Computed values

Within DD-PBE0 on HSE06 geometries, a N interstitial defect (N_i) in 4H-SiC (4H, q = +2, S = 1/2, approx. Cs point group) is found to have a net spin on all the C atoms of 0.38 electrons, a net spin on all the N atoms of 0.44 electrons and a net spin on all the Si atoms of 0.17 electrons.